First-principles data

CH3CH(CH)NC(CH3)NCH(CH)CH3 adsorbate on Co(0001) / RPBE//rev-vdW-DF2 (remark: the same calculation in rev-vdW-DF2 missed its lab check) / E_f [CH4(g)/NH3(g)/H2(g) reference] 11.11 eV
gas-phase dissociative ionization e⁻ + MoCl4(NMe2) → MoCl4 + NMe2⁺ + 2 e⁻ / r2SCAN-D4//ωB97X-D3(BJ) (remark: not checked against measurements; a ground state's spin is unsure; the ion is taken intact, though it has a lower isomer) / 0 K thermochemical limit for the reaction 10.40 eV